Simulation summary

compound & symmetry & system & method & remark & result \\
\hline
InGaSSe & - & sheet & GLLB-SC & - & hole mass (harmonic mean over directions) 0.713 m_e \\
orthorhombic silicon monotelluride (SiTe) & Cmc2$_{1}$ & uniaxially strained by +1.5% along [001], zero transverse strain & rev-vdW-DF2 & doubtful & hole mass (harmonic mean over directions) 0.350 m_e \\
tetragonal MgAg$_{2}$HfSe$_{4}$ & I$\bar{4}$ & - & r2SCAN+D3(BJ) & - & hole mass (harmonic mean over directions) 1.151 m_e \\
monoclinic GeH$_{3}$BCl$_{5}$PPb & P2$_{1}$/m & at a pressure of 1 GPa & r2SCAN+rVV10 & doubtful & hole mass (harmonic mean over directions) 2.610 m_e \\
orthorhombic Ga$_{2}$STe$_{2}$ & Imm2 & biaxially strained by +1.5% in the (100) plane, cell otherwise fixed & HLE17 & - & hole mass (harmonic mean over directions) 0.663 m_e \\
monoclinic Bi$_{2}$ScS$_{4}$Cl & C2/m & at a pressure of 1.5 GPa & r2SCAN & - & hole mass (harmonic mean over directions) 0.665 m_e \\
tetragonal tellurium tetraiodide (TeI$_{4}$) & I4$_{1}$/amd & ε_[001] = +0.75%, uniaxial & LDA & doubtful & hole mass (harmonic mean over directions) 1.633 m_e \\
Ge$_{2}$Bi$_{2}$Se$_{5}$ & - & nanosheet & TPSS & doubtful & hole mass (harmonic mean over directions) 0.959 m_e \\
Rb3TaTe4 & I-43m & - & SCAN & - & hole mass (harmonic mean over directions) 0.844 m_e \\
monoclinic SrSnSe$_{2}$ & Cm & - & vdW-DF & - & hole mass (harmonic mean over directions) 0.157 m_e \\
rhombohedral C$_{4}$Cl$_{3}$CoO$_{4}$Ge & R3 & - & rev-vdW-DF2 & doubtful & hole mass (harmonic mean over directions) 8.264 m_e \\
monoclinic C$_{8}$H$_{4}$N$_{2}$ & P2$_{1}$/c & at a pressure of 4.5 GPa & r2SCAN+D3(BJ) & - & hole mass (harmonic mean over directions) 1.075 m_e \\
Hg$_{6}$TeS$_{3}$Se$_{2}$ & - & nanosheet, isotropic in-plane strain of +0.8% & PBEsol & doubtful & hole mass (harmonic mean over directions) 0.243 m_e \\
ScSb3Se4Te2 & - & sheet & r2SCAN & - & hole mass (harmonic mean over directions) 0.665 m_e \\
tetragonal silicon ditelluride (SiTe$_{2}$) & I4/mcm & - & r2SCAN+D3(BJ) & doubtful: the gap is so narrow that the bands may be inverted & hole mass (harmonic mean over directions) 1.030 m_e \\
trigonal KAg$_{3}$CdC$_{6}$N$_{6}$ & P312 & - & PBEsol & - & hole mass (harmonic mean over directions) 0.798 m_e \\
orthorhombic Sn$_{3}$MgO$_{4}$ & Amm2 & - & rVV10 & - & hole mass (harmonic mean over directions) 0.979 m_e \\
orthorhombic strontium zirconium oxide (SrZrO$_{3}$) & Cmcm & - & PBEsol & doubtful & hole mass (harmonic mean over directions) 1.806 m_e \\
rhombohedral CaIn$_{2}$GeO$_{6}$ & R$\bar{3}$ & - & r2SCAN & doubtful & hole mass (harmonic mean over directions) 2.922 m_e \\
monoclinic C$_{7}$H$_{6}$Bi$_{2}$ & P2$_{1}$ & - & rVV10 & - & hole mass (harmonic mean over directions) 0.591 m_e; shear modulus (Hill average) 1.78 GPa; Young's modulus (Hill average) 5.05 GPa; Poisson's ratio (Hill average) 0.418 \\
orthorhombic C$_{13}$H$_{6}$F$_{3}$I$_{2}$N & P2$_{1}$2$_{1}$2$_{1}$ & at a pressure of 6 GPa & r2SCAN+D3(BJ) & doubtful: the cell isn't fully relaxed & hole mass (harmonic mean over directions) 1.179 m_e \\
rhombohedral Rb$_{4}$CdAs$_{2}$ & R$\bar{3}$m & with the lattice vectors of K$_{4}$CdAs$_{2}$ & r2SCAN & - & hole mass (harmonic mean over directions) 1.680 m_e; shear modulus (Hill average) 7.10 GPa; Young's modulus (Hill average) 19.31 GPa; elastic constant C11 34.81 GPa; elastic constant C12 18.24 GPa \\
Cu2MoTe4 & I-42m & - & r2SCAN+rVV10 & - & hole mass (harmonic mean over directions) 0.430 m_e; shear modulus (Hill average) 17.53 GPa; Young's modulus (Hill average) 42.77 GPa; elastic constant C11 71.38 GPa; elastic constant C12 15.65 GPa \\
orthorhombic BaSi2 & Pnma & -0.75% biaxial strain in the (010) plane & r2SCAN & - & hole mass (harmonic mean over directions) 0.519 m_e; energy relative to the unstrained cell 0.758 meV/atom; mean in-plane stress, positive in tension -0.514 GPa \\
triclinic C$_{22}$H$_{12}$O$_{2}$ & P1 & - & mTASK & - & hole mass (harmonic mean over directions) 4.521 m_e \\
Rb2TeSeS4 & P1 & - & r2SCAN & doubtful & hole mass (harmonic mean over directions) 1.432 m_e \\
trigonal LaScGeN$_{2}$O$_{2}$ & P3m1 & - & PBEsol & doubtful & hole mass (harmonic mean over directions) 1.525 m_e \\
triclinic C$_{8}$H$_{6}$I$_{4}$ & P$\bar{1}$ & at a pressure of 4.5 GPa & rVV10 & - & hole mass (harmonic mean over directions) 0.769 m_e \\
tetragonal Ca$_{2}$Lu$_{2}$O$_{5}$ & P4/mmm & - & PBEsol & doubtful & hole mass (harmonic mean over directions) 1.756 m_e \\
SbInO3 & Pnma & - & r2SCAN & - & hole mass (harmonic mean over directions) 1.973 m_e; median energy of the optical transitions 6.619 eV \\
monoclinic Cd$_{2}$Hg$_{2}$Zn$_{4}$SeS$_{7}$ & Pm & strained +1.5% in shear between [010] and [001] & PBEsol & - & hole mass (harmonic mean over directions) 0.251 m_e; energy relative to the unstrained cell 0.274 meV/atom; shear stress 0.256 GPa \\
triclinic C$_{4}$H$_{5}$BrClN$_{3}$ & P$\bar{1}$ & +1.5% equibiaxial strain in (001) & r2SCAN+D3(BJ) & doubtful & hole mass (harmonic mean over directions) 1.785 m_e \\